SG4 run on NiAs-type NbS (P63/mmc), (11-20) surface, 6.5 Å film finished: density of states within about 0.2 eV of the Fermi level = 0.734 states/eV per atom